Calculated properties

an extra Ge atom in amorphous Ru70Ta30, relaxed from the largest voids, mean over sites | PBEsol on r2SCAN geometries (remark: not checked against measurements; a learned potential made the glass; other atoms move most in some hops) | transition-state solution energy for the easiest hop, relative to bulk germanium 0.68 eV
Zn_i in amorphous Ru46W28N26, starting positions at the largest voids, after relaxation, mean over sites | RPBE on r2SCAN geometries (remark: the same calculation in r2SCAN missed its lab check; a learned potential made the glass; the glass settled further at some sites; an estimate, as the glass settled further at some sites; single hops understate the barrier to diffusion) | transition-state solution energy for the easiest hop, relative to bulk zinc 1.54 eV